DFT results

| Crystal | Space group | System | Theory | Result |
|---|---|---|---|---|
| NiCdF₆ | R-3, #148 | uniaxially strained by +1% along [0001] | mBJ | calculated band gap 3.61 eV |
| Ru₄PtGa₅ | P4/mmm, #123 | - | SG4 | density of states within about 0.2 eV of the Fermi energy 0.698 states/eV per atom |